## reaction Al(N(CH3)2)2(Cp)* → Al(N(CH3)2)(Cp)* + N(CH3)2* on Al-terminated θ-CuAl2(001)
RPBE//rev-vdW-DF2 results
energy barrier for the surface reaction from the adsorbed initial state: 0.60 eV
apparent activation energy relative to the gas-phase reactant: -0.40 eV

## monoclinic Al8Mo3 (space group No. 12), Cl at the Al position, the 4i Al site whose nearest neighbor is Al at 2.65 Å, cell with β = 101°
r²SCAN results
relaxation volume in a 220-site supercell: 6.3 Å3
d_min(defect–Al): 2.41 Å
off-center displacement of the Cl defect atom: 0.62 Å

## aqueous-phase scission of the Si-O linkage by HF with H3O⁺ in the Si(CH3)2F-OSiH3 cluster representing a low-κ organosilicate dielectric, 1 M pre-complexed etchant, +3 explicit H2O, direct reaction, no adduct formed
ωB97M-V/C-PCM//B3LYP-D4 results
remark: this method missed its lab check; the change with temperature is unreliable; a lower path may exist
log10(k_Eyring/s⁻¹) per bond at 80 °C with 1 mol/L pre-associated etchant: -3.5

## AuCd-type MoPt
r²SCAN results
remark: not checked against measurements
dimensionless electron–phonon coupling λel-ph: 0.403
a-axis transport EPC constant: 0.402
transport e-ph coupling strength in the b direction, λtr,b: 0.558
transport EPC constant λtr (c axis): 0.377
ωln (log-averaged phonon frequency): 19.0 meV